First-principles data

r²SCAN+rVV10, harmonic predicts that ZnGa₂GeN₄ (space group Pmn2₁) (element: Ge) has a 1D u_rms(Ge) at 298 K (r2SCAN+rVV10) of 0.053 Å.

r²SCAN+rVV10, harmonic gives ZnAl₂GeN₄ (space group I4̄) (element: Ge) a 1D u_rms(Ge) at 298 K (r2SCAN+rVV10) of 0.052 Å.